{"compound": "monoclinic AgSbS2 (101)", "space_group": "No. 15", "method": "band alignment in G0W0 (on r2SCAN's bands)", "remark": "about 0.5 eV more on a face of like energy", "minimum carrier injection barrier from InP in G0W0 [eV]": -0.30}